First-principles data

r²SCAN gives AgCuTi2 (P3m1) (on the lattice of AgCuAl2) a resistivity times mean free path, ρλ (in the basal plane) of 25.88 10⁻¹⁶ Ω m² and a resistivity times mean free path, ρλ (along c) of 31.33 10⁻¹⁶ Ω m². PBEsol predicts that α-boron (R-3m, #166) (biaxially strained by -1% in the (0001) plane) has a strain normal to the (0001) plane of 0.159 %.